Ag₃As₂O₈ [P1̄, triclinic], neutral oxygen vacancy defect (Vac_O) (site 4 of 4), 26 atoms/cell by OFR2 → density of states within about 0.4 eV of the Fermi level 0.311 states/eV per atom
Rh₃Y₂Ge [R3̄m, rhombohedral] by LDA → density of states within about 0.4 eV of the Fermi level 0.539 states/eV per atom
Ni₂La₅Sb [Fmmm, orthorhombic] by PBEsol → density of states within about 0.4 eV of the Fermi level 1.271 states/eV per atom
La2Rh3Ni [R-3m], Co substituting for Rh, 1 in 12 by HISS → density of states within about 0.4 eV of the Fermi level 0.454 states/eV per atom
AlCu₃Ti₄ [P4mm, tetragonal], neutral titanium vacancy defect (Vac_Ti) (site 3 of 4), 32 atoms/cell by r2SCAN+D3(BJ)-ATM → density of states within about 0.4 eV of the Fermi level 0.607 states/eV per atom
Ru₁₇Zr [C2/m, monoclinic], dopant pair: middle by PBEsol → density of states within about 0.4 eV of the Fermi level 0.869 states/eV per atom
Ga₃CuIr₄La₂ [P4̄m2, tetragonal], neutral copper self-interstitial (Cuᵢ), 30 atoms/cell by r2SCAN (remark: doubtful: the average over energy may be far from the value at the Fermi level itself, and can even change the other way) → density of states within about 0.4 eV of the Fermi level 0.398 states/eV per atom
La2Pd6B [P-3m1], neutral B interstitial, 27-atom cell by r2SCAN → density of states within about 0.4 eV of the Fermi level 0.281 states/eV per atom
Co₇Nb₅Ta [R3m, rhombohedral] by r2SCAN+rVV10 (remark: doubtful: the cells may be in different spin or electronic states, so their differences needn't come from the stated change) → density of states within about 0.4 eV of the Fermi level 1.179 states/eV per atom
CaLaPt4 [F-43m] by HSE06 → density of states within about 0.4 eV of the Fermi level 0.510 states/eV per atom
Cu₄NiZr [F4̄3m, cubic], neutral zirconium vacancy defect (Vac_Zr), 24 atoms/cell by v2-sregTM → density of states within about 0.4 eV of the Fermi level 0.548 states/eV per atom
Pd₃Ru₃Ta₂ [Pmmm, orthorhombic], silver replacing palladium (Ag_Pd) (next to 2 Pd, 6 Ru and 4 Ta), 1 in every 12 substituted by r2SCAN+SOC → density of states within about 0.4 eV of the Fermi level 0.679 states/eV per atom